- AgSbF6 (R-3): DFT-r2SCAN (remark: doubtful: it relaxed to a cell whose proportions differ from the given one's by over 8%; without LO-TO splitting) highest optical phonon frequency at Γ 631 cm^-1
- Sr2FeTaO6 (Fm-3m): DFT-r2SCAN (remark: not the ground state; without LO-TO splitting) highest optical phonon frequency at Γ 861 cm^-1